First-principles data

the aqueous cleavage of the In-O bond of In(OH)2(H2O)-OIn(OH)2(H2O) (a cluster model of In2O3) by HF2⁻ with NH4⁺ (3 further explicit waters, etchant at 1 mol/L, its parts already together, a path on which the metal first binds the new group) was studied in LC-ωPBE-D3(BJ)/SMD//B3LYP-D4 (remark: this method missed its lab check; rough, as its top isn't a saddle; the metal has fewer neighbors than in many solids, so may react far more easily than its film; the metal may hold too few waters; ωB97M-V's barriers on metals are below measured ones; forms with a further bridge, which can be much lower, were left out), where its Gibbs energy barrier at 25 °C (largest rise from the reactants or any minimum reached first) equals 39.8 kJ/mol and its log10 of the Eyring rate per bond in s⁻¹ (25 °C, 1 mol/L of preassociated etchant) equals 5.8. Within ωB97M-V/SMD//B3LYP-D4, the aqueous cleavage of the Si-N bond of Si(OH)2-NH in the ring Si(OH)2NH(SiH2NH) (a cluster model of silicon nitride) by water (in neat water with 3 additional explicit waters, associative route) (remark: this method missed its lab check; ωB97M-V's Si-N barriers are far below those from measured etch rates) is found to have a Gibbs energy barrier at 25 °C (largest rise from the reactants or any minimum reached first) of 42.9 kJ/mol and a log10 of the Eyring rate per bond in s⁻¹ (25 °C, in pure water) of 5.3. acid hydrolysis of the Si–Cl bond in SiH3-Cl by aqueous H3O⁺ (with 3 extra explicit water molecules and 1 M etchant, via an associative route) was studied in ωB97M-V/SMD//B3LYP-D4 (remark: this method missed its lab check; probably too high, as the hydronium must stay beside the bond), where its Gibbs energy barrier at 25 °C (largest rise from the reactants or any minimum reached first) equals 63.9 kJ/mol, its log10 of the Eyring rate per bond in s⁻¹ (25 °C, 1 mol/L of etchant) equals 1.6 and its log10 of the second-order Eyring rate constant per bond in L mol⁻¹ s⁻¹ (25 °C, dilute limit) equals 1.6. Within ωB97M-V/SMD//B3LYP-D4, the aqueous oxidation of the Si-C bond of SiF3-CH3 (a cluster model of a low-k organosilicate) by H2O2 with F⁻ (3 further explicit waters, etchant at 1 mol/L, its parts already together, multistep oxidation) (remark: this method missed its lab check; probably too high, as this functional overestimates saddles with a long O-O bond) is found to have a Gibbs energy barrier at 25 °C (largest rise from the reactants or any minimum reached first, even off the path) of 142.3 kJ/mol and a log10 of the Eyring rate per bond in s⁻¹ (25 °C, 1 mol/L of preassociated etchant) of -12.1. aqueous-phase H3PO4 attack cleaving the B–O linkage of a B(OH)F-OSi(OH)3 cluster representing borosilicate glass (with 3 extra explicit water molecules and 1 M etchant, via an associative route) was studied in ωB97M-V/SMD//B3LYP-D4 (remark: this method missed its lab check), where its Gibbs energy barrier at 25 °C (largest rise from the reactants or any minimum reached first) equals 46.8 kJ/mol, its log10 of the Eyring rate per bond in s⁻¹ (25 °C, 1 mol/L of etchant) equals 4.6 and its log10 of the second-order Eyring rate constant per bond in L mol⁻¹ s⁻¹ (25 °C, dilute limit) equals 5.4. Within PBE0-D3(BJ)/SMD//B3LYP-D4, HCl attack on a Si(OH)2F-OSi(OH)3 cluster representing SiO2 with Si–O bond rupture in aqueous medium (reactants plus 3 explicit H2O, preformed etchant complex conc. 1 M, associative mechanism, alt. to lowest path found) (remark: this method missed its lab check) is found to have a Gibbs energy barrier at 25 °C (largest rise from the reactants or any minimum reached first) of 96.6 kJ/mol. the aqueous cleavage of the In-O bond of In(OH)F(H2O)-OIn(OH)2(H2O) (a cluster model of In2O3) by HCl (3 further explicit waters, etchant at 1 mol/L, its parts already together, a path on which the metal first binds the new group) was studied in PBE0-D3(BJ)/SMD//B3LYP-D4 (remark: this method missed its lab check; the metal has fewer neighbors than in many solids, so may react far more easily than its film; the metal may hold too few waters; ωB97M-V's barriers on metals are below measured ones; forms with a further bridge, which can be much lower, were left out), where its Gibbs energy barrier at 25 °C (largest rise from the reactants or any minimum reached first) equals 39.7 kJ/mol and its log10 of the Eyring rate per bond in s⁻¹ (25 °C, 1 mol/L of preassociated etchant) equals 5.8. the hydrolytic cleavage of Si(CH3)(OH)2-OSiH3 (model cluster for low-k SiOCH) at its Si–O bond with the aid of HF in aqueous medium (3 additional explicit waters, etchant concentration 1 mol/L, associative mechanism, alternative to the lowest-energy path located) was studied in ωB97M-V/C-PCM//B3LYP-D4 (remark: this method missed its lab check), where its Gibbs energy barrier at 25 °C (largest rise from the reactants or any minimum reached first) equals 106.3 kJ/mol.